First-principles data

aluminum sulfide [P3m1, no. 156]
functional: r2SCAN+D3(BJ)
V/N: 19.4 Å³/atom

Zn3SeTeS [Cc, no. 9]
functional: PBEsol
CBM effective mass: 0.11 m_0

Pb2AlTaO6 [Fm-3m, no. 225], (001) in-plane biaxial strain of -1%
functional: PBEsol
remark: without LO-TO splitting
top zone-centre optical mode: 842 cm^-1

Cd4Zn2Se2TeS3 [P1, no. 1]
functional: HSE06
formation energy: -0.77 eV atom⁻¹

BaCu2Ga [R-3m, no. 166]
functional: r2SCAN
unit-cell edge length a: 4.280 angstrom
cell length c: 16.99 angstrom
density ρ: 6.173 g/cc
average nearest-neighbor distance: 2.655 angstrom

AuSnSb [P3m1, no. 156], at 1.5 GPa
functional: PET-MAD-S 1.6 (machine-learned potential)
remark: doubtful: it relaxed to a cell whose proportions differ from the given one's by over 8%
V/N: 24.7 Å³/atom

ditantalum silicide [I4/mcm, no. 140], (110)-plane biaxial strain: +2.4%, cell clamped out of plane
functional: optB86b-vdW
computed band gap: 0.00 eV
experimental value: unstrained Ta2Si (I4/mcm): band gap = 0 eV (metallic, no gap)

In2GaP3 [P3m1, no. 156], (0001) in-plane biaxial strain of -2.25%
functional: PBEsol+D3(BJ)
energy relative to the unstrained structure: 12.27 meV/atom
average in-plane stress (tensile positive): -3.733 GPa

hexagonal tungsten trioxide [P6/mmm, no. 191]
functional: HSE06
formation energy: -2.07 eV atom⁻¹
experimental value: WO3 (P21/c): formation enthalpy = -847.9 kJ/mol (298 K)

CaLu2Ru [P4/mmm, no. 123]
functional: HSE06
lowest zone-center optical phonon frequency (negative if imaginary): 67.53 cm^-1

Zr2Zn3Si [Pmm2, no. 25], lattice parameters set to Zr2Zn3Ga values
functional: r2SCAN
remark: without LO-TO splitting
top zone-centre optical mode: 325 cm^-1

kesterite Ag2ZnGeS4, lattice parameters set to Ag2ZnSiS4 values
functional: PBEsol
remark: doubtful
average high-frequency dielectric constant: 8.026
directionally averaged long-wavelength refractive index: 2.833

Ta7Pt [I4/mmm, no. 139]
functional: BLYP
V/N: 18.3 Å³/atom

zinc sulfide [P3m1, no. 156], (11-20) in-plane biaxial strain of +2%
functional: MACE-MPA-0 (machine-learned potential)
energy relative to the unstrained structure: 6.412 meV/atom
average in-plane stress (tensile positive): 2.521 GPa

L12 Mn3Ge
functional: SCAN+rVV10
computed band gap: 0.00 eV
experimental value: Mn3Ge (phase not stated): band gap = 0 eV (a metal, no gap)

calcite-type GaBO3 [R-3c]
functional: GLLB-SC
computed band gap: 6.75 eV

SrBaO4 [C2, no. 5], lattice parameters set to SrCaO4 values
functional: DD-r2SCANH
computed band gap: 5.67 eV

Y3ScO6 [R-3, no. 148], uniaxial [11-20] strain of +1%
functional: HISS
computed lowest direct band-gap energy E_dir: 7.024 eV

V2Sn [I4/mmm, no. 139], at 9 GPa
functional: PBEsol
density of states within about 0.2 eV of the Fermi energy: 0.658 states/eV per atom
average Fermi velocity: 3.323 10⁵ m/s

Co3Zn [P4/mmm, no. 123]
functional: SCAN+rVV10
magnetic moment: 1.28 μ_B/atom

MoCu6Al [P4/mmm, no. 123]
functional: HSE06
formation energy: 0.12 eV atom⁻¹

Na5NCl2 [R-3m, no. 166]
functional: PET-MAD-S 1.6 (machine-learned potential)
V/N: 20.8 Å³/atom

In3Ga4SbAs6 [Cm]
functional: GFN1-xTB (tight binding)
V/N: 25.1 Å³/atom

L12 titanium trialuminide [Pm-3m, no. 221]
functional: r2SCAN
unit-cell edge length a: 3.956 angstrom
density ρ: 3.455 g/cc
average nearest-neighbor distance: 2.797 angstrom
experimental value: a = 3.972 Å (metastable L1_2, AuCu3 type, made by splat cooling); TiAl3 (D0_22, I4/mmm): density = 3.45 g/cm³

NbRuNiCu [Pmmm, no. 47]
functional: PBEsol
formation energy: -0.17 eV atom⁻¹

ScPdSi [P63/mmc]
functional: PBEsol
remark: doubtful
density of states within about 0.2 eV of the Fermi energy: 0.534 states/eV per atom

gamma-MoC [P-6m2]
functional: HSE06
density of states within about 0.2 eV of the Fermi energy: 0.155 states/eV per atom
average Fermi velocity: 6.369 10⁵ m/s

BeAg2I2Br2 [Fmm2, no. 42]
functional: PET-OMAD-S (machine-learned potential)
bulk modulus: 17 GPa

potassium peroxide [C2/m, no. 12]
functional: r2SCAN+D4
computed band gap: 2.67 eV

Al3PSb2 [P3m1, no. 156], at 4.5 GPa
functional: r2SCAN0
computed band gap: 1.92 eV

Ag2HgGeS2Te2 [C2, no. 5], uniaxial [010] strain of -4.5%
functional: MACE-MPA-0 (machine-learned potential)
lowest zone-center optical phonon frequency (negative if imaginary): 24.59 cm^-1

MgCd2S2Te [P3m1], +4.5% biaxial strain in the (0001) plane
functional: PBEsol
V/N: 28.5 Å³/atom